{"compound": "HfSnSiGeO8", "space_group": "I-4m2", "method": "DFT-PBE", "remark": "doubtful: it includes the strain energy of another functional's geometry", "ΔHf [eV atom⁻¹]": -2.3}
{"compound": "Cr3InN4 (chromium indium nitride)", "space_group": "Pm-3m", "method": "SevenNet-l3i5 (machine-learned potential)", "remark": "not the ground state", "ΔHf [eV atom⁻¹]": 0.0}
{"compound": "Li4Au2InSn", "space_group": "R3m", "method": "revPBE", "ΔHf [eV atom⁻¹]": -0.5}
{"compound": "hexagonal boron nitride", "measured": "formation enthalpy -254.4 kJ/mol (hexagonal, 298 K)", "method": "PET-OMAD-S (machine-learned potential)", "remark": "doubtful: it includes the strain energy of another functional's geometry", "ΔHf [eV atom⁻¹]": -1.3}
{"compound": "TiNbVN3 (titanium niobium vanadium nitride)", "space_group": "P-6m2", "system": "P-6m2 order with 14% unlike pairs", "method": "MS2", "remark": "doubtful: it includes the strain energy of another functional's geometry", "ΔHf [eV atom⁻¹]": -1.3}
{"compound": "intermetallic FeCo2Pd", "space_group": "Pmmm", "method": "DFT-PBE", "remark": "doubtful: it includes the strain energy of another functional's geometry", "ΔHf [eV atom⁻¹]": 0.1}
{"compound": "Bi2Sb2SeTe5", "space_group": "Cm", "method": "PET-OMAD-S (machine-learned potential)", "ΔHf [eV atom⁻¹]": -0.2}
{"compound": "BaCaZr2O6 (barium calcium zirconium oxide)", "space_group": "P4/mmm", "method": "DFT-PBE", "ΔHf [eV atom⁻¹]": -3.2}
{"compound": "KCuCl2", "space_group": "P4/mmm", "method": "DFT-PBE", "ΔHf [eV atom⁻¹]": -0.9}
{"compound": "PbPt2O3", "space_group": "Cmmm", "method": "WC", "remark": "doubtful: it includes the strain energy of another functional's geometry", "ΔHf [eV atom⁻¹]": -0.3}
{"compound": "VNbN2 (vanadium niobium nitride)", "space_group": "P-3m1", "method": "MACE-MPA-0 (machine-learned potential)", "ΔHf [eV atom⁻¹]": -0.9}
{"compound": "antimony(III,V) oxide", "space_group": "I41/amd", "measured": "Sb2O4 (phase not stated): formation enthalpy -895 kJ/mol (298 K)", "method": "WC", "remark": "doubtful: it includes the strain energy of another functional's geometry", "ΔHf [eV atom⁻¹]": -1.2}
{"compound": "YGa2AlO6", "space_group": "R3", "method": "DFT-PBE", "remark": "doubtful: it includes the strain energy of another functional's geometry", "ΔHf [eV atom⁻¹]": -2.5}
{"compound": "CdSe", "space_group": "P63mc", "measured": "CdSe (α, P63mc): formation enthalpy -136.4 kJ/mol (298.15 K, emf)", "method": "DFT-PBEsol", "ΔHf [eV atom⁻¹]": -0.6}
{"compound": "calcium iodide", "space_group": "Pnnm", "measured": "CaI2 (P-3m1): formation enthalpy -127.8 kcal/mol", "method": "DFT-r2SCAN", "remark": "doubtful: it includes the strain energy of another functional's geometry", "ΔHf [eV atom⁻¹]": -2.0}
{"compound": "Ba6Gd2Al4O15 (barium gadolinium aluminum oxide)", "space_group": "C2", "method": "PBE+U", "ΔHf [eV atom⁻¹]": -3.4}
{"compound": "intermetallic Ag2NiSn", "space_group": "F-43m", "method": "optB88-vdW", "remark": "doubtful: it includes the strain energy of another functional's geometry", "ΔHf [eV atom⁻¹]": 0.1}
{"compound": "iron palladium", "space_group": "R-3m", "method": "SevenNet-0 (machine-learned potential)", "ΔHf [eV atom⁻¹]": -0.1}
{"compound": "InGa2N3 (indium gallium nitride)", "space_group": "P3m1", "method": "PET-OMat-S (machine-learned potential)", "ΔHf [eV atom⁻¹]": -0.3}
{"compound": "intermetallic FeNi", "space_group": "Pm-3m", "method": "SevenNet-0 (machine-learned potential)", "ΔHf [eV atom⁻¹]": 0.0}
{"compound": "Ba2La3Ni3Si4 (barium lanthanum nickel silicide)", "space_group": "P-62m", "method": "DFT-PBE", "ΔHf [eV atom⁻¹]": -0.5}
{"compound": "SnTiS2Se2", "space_group": "P3m1", "method": "optB88-vdW", "ΔHf [eV atom⁻¹]": -0.6}
{"compound": "Cu3Br2I", "space_group": "I4/mmm", "method": "DFT-PBE", "remark": "doubtful: it includes the strain energy of another functional's geometry", "ΔHf [eV atom⁻¹]": 0.0}
{"compound": "Hf3Nb2O10 (hafnium niobium oxide)", "space_group": "I4/mmm", "method": "SCAN", "ΔHf [eV atom⁻¹]": -3.3}
{"compound": "Y3Sc2GaN6 (yttrium scandium gallium nitride)", "space_group": "P3m1", "method": "DFT-PBE", "ΔHf [eV atom⁻¹]": -1.4}
{"compound": "intermetallic Lu4PdCd", "space_group": "F-43m", "method": "WC", "remark": "doubtful: it includes the strain energy of another functional's geometry", "ΔHf [eV atom⁻¹]": -0.5}
{"compound": "K2TiCl4Br2", "space_group": "Imm2", "method": "DFT-r2SCAN", "remark": "doubtful: it includes the strain energy of another functional's geometry", "ΔHf [eV atom⁻¹]": -2.0}
{"compound": "TlInPAs", "space_group": "Pmm2", "method": "DFT-PBE", "ΔHf [eV atom⁻¹]": 0.0}
{"compound": "spinel zinc indate", "space_group": "Fd-3m", "method": "MACE-MPA-0 (machine-learned potential)", "ΔHf [eV atom⁻¹]": -1.7}
{"compound": "B5AlP4As2", "space_group": "Cm", "method": "DFT-PBEsol", "ΔHf [eV atom⁻¹]": -0.2}
{"compound": "RbLiSO", "space_group": "P3m1", "method": "SevenNet-0 (machine-learned potential)", "ΔHf [eV atom⁻¹]": -0.9}
{"compound": "Ba2SiVS6", "space_group": "P-3m1", "method": "PET-OMat-S (machine-learned potential)", "ΔHf [eV atom⁻¹]": -1.2}